First-principles data

Calculations on Li2TaNbO6 (R3) with r2SCAN yield an E_mix (ref. LiNbO3 and LiTaO3, both R3c) of 2.129 meV per atom.